{"compound": "alpha-quartz SiO2", "space_group": "P3221, no. 154", "system": "complex formed by a F dopant on an O site and H at an interstitial site, +1 charge state, S = 1/2, symmetry close to C1", "method": "r2SCAN on HSE06 geometries", "remark": "this charge is never the stable one", "total spin population on the F atoms [electrons]": 0.00, "total spin population on the H atoms [electrons]": 0.74, "total spin population on the O atoms [electrons]": 0.24, "total spin population on the Si atoms [electrons]": 0.02}
{"compound": "monoclinic HfO2", "system": "complex formed by F at an interstitial site and H at an interstitial site, +1 charge state, S = 1/2, symmetry close to C1", "method": "r2SCAN on HSE06 geometries", "total spin population on the F atoms [electrons]": 0.08, "total spin population on the H atoms [electrons]": 0.00, "total spin population on the Hf atoms [electrons]": -0.02, "total spin population on the O atoms [electrons]": 0.94}